DFT results

GeSi7 [P-43m], [111] axis strained by +2.4%, remaining dimensions unchanged
functional: GGA-PBEsol
ΔE vs. the undeformed cell: 6.642 meV/atom
σ (uniaxial, tension positive): 4.305 GPa

Zn2GeSiN4 [I-4], (001) biaxial strain, ε = -2%
functional: GGA-PBEsol
ΔE vs. the undeformed cell: 7.613 meV/atom
mean in-plane stress σ∥ (positive = tensile): -5.449 GPa

GaAl2Ag3Sc3Li3 [Imm2], (001) biaxial strain, ε = -0.5%
functional: PET-MAD-S 1.6 (machine-learned potential)
ΔE vs. the undeformed cell: 0.208 meV/atom
mean in-plane stress σ∥ (positive = tensile): -0.402 GPa

anatase-type zirconium oxide, (110) biaxial strain, ε = +1.2%
functional: r²SCAN
ΔE vs. the undeformed cell: 2.140 meV/atom
mean in-plane stress σ∥ (positive = tensile): 2.111 GPa

bismuth oxysulphide [P-3m1], (0001) biaxial strain, ε = +1%
functional: r²SCAN
ΔE vs. the undeformed cell: 1.496 meV/atom
mean in-plane stress σ∥ (positive = tensile): 1.435 GPa

Hg2MgS3 [Cc], +1.2% axial strain in the [010] direction
functional: r²SCAN
ΔE vs. the undeformed cell: 0.525 meV/atom
σ (uniaxial, tension positive): 0.569 GPa

B2NP [P-4m2], (110) biaxial strain, ε = -3%
functional: GFN1-xTB (tight binding)
ΔE vs. the undeformed cell: 25.99 meV/atom
mean in-plane stress σ∥ (positive = tensile): -16.49 GPa

ZnHg4S5 [I-4m2], -0.5% axial strain in the [100] direction
functional: Stillinger-Weber (force field)
ΔE vs. the undeformed cell: 0.136 meV/atom
σ (uniaxial, tension positive): -0.368 GPa

Sb3Se2 [R-3m], -2.4% biaxial strain in the (0001) plane
functional: DFT-LDA
remark: doubtful
ΔE vs. the undeformed cell: 5.711 meV/atom

dehydroxylated pyrophyllite (Al2Si4O11) [P-1], +1.5% uniaxial strain along [010]
functional: r²SCAN+D3(BJ)
ΔE vs. the undeformed cell: 1.517 meV/atom
σ (uniaxial, tension positive): 2.568 GPa

Zn2Ge2P2SbAs [P1], +0.8% biaxial strain in the (001) plane
functional: GGA-PBEsol
ΔE vs. the undeformed cell: 0.943 meV/atom
mean in-plane stress σ∥ (positive = tensile): 0.841 GPa

Li2RbSbBr6 [R-3], (0001) biaxial strain, ε = +1.6%
functional: PET-MAD-S 1.6 (machine-learned potential)
ΔE vs. the undeformed cell: 1.670 meV/atom
mean in-plane stress σ∥ (positive = tensile): 0.480 GPa

ZnBeTe2 [R3m], (0001) biaxial strain, ε = +4.5%
functional: PET-OMAD-S (machine-learned potential)
ΔE vs. the undeformed cell: 32.73 meV/atom
mean in-plane stress σ∥ (positive = tensile): 4.319 GPa

tin(II) selenide [P3m1], (0001) biaxial strain, ε = +1.2%
functional: DFT-LDA
remark: doubtful: it relaxed to a cell whose proportions differ from the given one's by over 8%
ΔE vs. the undeformed cell: 1.412 meV/atom
mean in-plane stress σ∥ (positive = tensile): 0.677 GPa

AlSCl [P3m1], +1% axial strain in the [1-100] direction
functional: DFT-LDA
ΔE vs. the undeformed cell: 0.385 meV/atom
σ (uniaxial, tension positive): 0.814 GPa

AlIn3P3Sb [Pm], +1.2% uniaxial strain along [100]
functional: DFT-LDA
ΔE vs. the undeformed cell: 0.684 meV/atom
σ (uniaxial, tension positive): 0.728 GPa

Mg2BaSeS2 [Immm], -1.5% axial strain in the [001] direction
functional: optB88-vdW
ΔE vs. the undeformed cell: 1.509 meV/atom
σ (uniaxial, tension positive): -1.285 GPa

Au2Pt3 [R-3m], [11-20], [0001] shear strain component = +3%
functional: EAM (force field)
ΔE vs. the undeformed cell: 1.989 meV/atom
shear stress: 1.204 GPa

BAlAs2 [Pmm2], (001) biaxial strain, ε = +3%
functional: PET-OMat-S+D3(BJ) (machine-learned potential)
ΔE vs. the undeformed cell: 15.96 meV/atom
mean in-plane stress σ∥ (positive = tensile): 4.521 GPa

TaGa2AsO8 [Cmmm], (010) biaxial strain, ε = -2.4%
functional: PET-MAD-S 1.6+D3(BJ) (machine-learned potential)
ΔE vs. the undeformed cell: 24.55 meV/atom
mean in-plane stress σ∥ (positive = tensile): -17.07 GPa

Mg2SeTe [P4/mmm], [100], [001] shear strain component = +2.25%
functional: MS2
ΔE vs. the undeformed cell: 1.364 meV/atom
shear stress: 0.835 GPa

CaWO4 [P2/c], +0.8% biaxial strain in the (100) plane
functional: r²SCAN
ΔE vs. the undeformed cell: 0.909 meV/atom
mean in-plane stress σ∥ (positive = tensile): 1.399 GPa

MoNbN [P4/nmm], +2% biaxial (001) strain at constant perpendicular cell length
functional: MACE-MPA-0 (machine-learned potential)
ΔE vs. the undeformed cell: 17.58 meV/atom
mean in-plane stress σ∥ (positive = tensile): 10.47 GPa

rocksalt barium monotelluride [Fm-3m], (001) biaxial strain, ε = +0.75%
functional: WC
ΔE vs. the undeformed cell: 1.120 meV/atom
mean in-plane stress σ∥ (positive = tensile): 0.566 GPa

TaTlK2Se4 [I-42m], (001) biaxial strain, ε = -2.4%
functional: r²SCAN+D3(BJ)+SOC
ΔE vs. the undeformed cell: 5.564 meV/atom
mean in-plane stress σ∥ (positive = tensile): -1.262 GPa

MoV5 [P-3m1], (0001) biaxial strain, ε = +1.2%
functional: HSE
remark: doubtful
ΔE vs. the undeformed cell: 2.866 meV/atom

Ga2InN3 [P3m1], +2.4% biaxial (0001) strain at constant perpendicular cell length
functional: r²SCAN
ΔE vs. the undeformed cell: 17.27 meV/atom
mean in-plane stress σ∥ (positive = tensile): 8.672 GPa

GaIn2NaI4 [P2/m], -1.5% axial strain in the [001] direction
functional: TM
remark: doubtful: the differences between the cells may be largely numerical noise or rounding
ΔE vs. the undeformed cell: 0.295 meV/atom
σ (uniaxial, tension positive): -0.220 GPa

Zn3S2Te [I-4m2], [001] axis strained by -1.5%, remaining dimensions unchanged
functional: Stillinger-Weber (force field)
ΔE vs. the undeformed cell: 1.679 meV/atom
σ (uniaxial, tension positive): -1.602 GPa

BiAuCa2 [Fm-3m], (001) biaxial strain, ε = -1.5%
functional: GGA-PBEsol
ΔE vs. the undeformed cell: 4.125 meV/atom
mean in-plane stress σ∥ (positive = tensile): -1.642 GPa

4H-SiC [P63mc], +1% biaxial strain in the (10-10) plane
functional: GFN1-xTB (tight binding)
ΔE vs. the undeformed cell: 3.157 meV/atom
mean in-plane stress σ∥ (positive = tensile): 4.427 GPa

CdI2-type silicon(IV) sulfide, +3% biaxial (0001) strain at constant perpendicular cell length
functional: DFT-LDA
ΔE vs. the undeformed cell: 23.46 meV/atom
mean in-plane stress σ∥ (positive = tensile): 6.695 GPa